Within DFT-r2SCAN, La migration by the vacancy mechanism in Ti2AlN (space group P63/mmc) (on Al's site, paired with a vacancy of Al) is found to have a net atomic charge of La from Bader analysis, lowest-energy state of 0.17 e, a magnetic moment of the lanthanum atom in the minimum-energy configuration of 0 Bohr magnetons, a defect-induced volume change upon relaxation, lowest-energy state of 10.9 Å^3, a closest La-Ti contact in the lowest-energy structure of 2.55 Å and a closest La-Al contact in the lowest-energy structure of 2.97 Å.

A substitutional La impurity in W (space group Pm-3n, #223) (lowest-energy inequivalent site) was studied in DFT-r2SCAN, where its partial charge on lanthanum from Bader analysis equals 0.63 e, its μ(La) equals 0 Bohr magnetons, its relaxation volume equals 10.3 Å^3 and its shortest lanthanum-tungsten distance equals 2.61 Å.

La on Zr's site in amorphous ZrB2 (mean over sites) was studied in DFT-r2SCAN (remark: a learned potential made the glass), where its atoms-in-molecules (AIM) charge on La equals 1.27 e, its volume of the Bader basin of La equals 18.7 Å^3, its magnetic moment per La atom equals 0 Bohr magnetons and its distance between La and the closest atom equals 2.58 Å.